Calculated properties

Within r2SCAN+rVV10, the (10-1) surface of CuBeGaSe3 (P21) is found to have a surface energy of 0.5 J/m2.
The (201̄) surface plane of CuAl (P2/m, #10) was studied in r2SCAN, where its surface energy equals 0.9 J/m2.
The (121) surface plane of Sr₃(SO₄)F₄ (Pmma, #51) was studied in r2SCAN, where its surface energy equals 0.5 J/m2.
Within r2SCAN, the (112̄2) surface plane of strontium metaniobate (P3̄1m, #162) is found to have a surface energy of 0.8 J/m2.
Within r2SCAN, the (10-12) surface of Hf3SnN2 (P63/mmc) is found to have a surface energy of 1.6 J/m2.
The (10-14) surface of KLuO2 (R-3m) was studied in r2SCAN, where its surface energy equals 0.7 J/m2.
The (100) surface plane of CdGa₇Al₇PbAs₁₆ (C2, #5) was studied in r2SCAN, where its surface energy equals 0.9 J/m2.
Within r2SCAN, the (0001) surface plane of AlTaN₂ (P3m1, #156) is found to have a surface energy of 1.7 J/m2.
Within r2SCAN+rVV10, the (102) surface plane of AgCuGaBS₄ (I4̄, #82) is found to have a surface energy of 0.7 J/m2.
The (101̄) surface plane of Sr₄Zn₂TaSbO₁₀F₂ (Cm, #8) was studied in r2SCAN, where its surface energy equals 1.0 J/m2.
Within r2SCAN, the (710) surface plane of Ca₅Au₂Tl₄ (Pbam, #55) is found to have a surface energy of 0.8 J/m2.
Within r2SCAN, the (0001) surface of Ti4Pt2B9 (P3m1) is found to have a surface energy of 1.9 J/m2.